{"compound": "Rb₂CoI₄", "space_group": "P2₁/m", "method": "r2SCAN+U+rVV10", "maximum local spin magnetic moment μ_spin within a sphere [μ_B]": 2.58}
{"compound": "RbMgInO₃", "space_group": "Cmcm", "method": "r2SCAN meta-GGA", "electron density-of-states effective mass [m_e]": 0.32, "NC (300 K) [per cm³]": 4.6e+18, "gap to the next-higher conduction band [eV]": 2.99, "hole effective mass mh* [m_e]": 2.4, "valence band DOS mass [m_e]": 10, "effective DOS Nv (T = 300 K) [per cm³]": 8.1e+20}
{"compound": "La6GeSb2S3", "space_group": "C2/m", "method": "r2SCAN+rVV10", "mean La Bader volume [Å3]": 23.6, "mean Ge Bader volume [Å3]": 36.5, "mean Sb Bader volume [Å3]": 41.2, "mean S Bader volume [Å3]": 30.5}
{"compound": "SrLaCrO₄", "space_group": "I4mm", "method": "r2SCAN+U", "O 2p orbital occupancy per atom": 5.0, "oxygen 2p band centre (filled states only, valence band top at zero) [eV]": -2.99}